DFT results

| Crystal | Symmetry | Functional | Result |
|---|---|---|---|
| AuPSe | #29 | HSE06 | calculated min. direct gap 1.11 eV; bandgap calculated with spin–orbit coupling (SOC) 0.72 eV; calculated direct gap Eg,dir with spin-orbit coupling included 1.13 eV |
| Sc4Pt3Al16 | #123 | r2SCAN | shortest Pt–Al bond length 2.44 angstrom; dNN(Al–Al) 2.58 angstrom; shortest Sc–Al bond length 2.93 angstrom |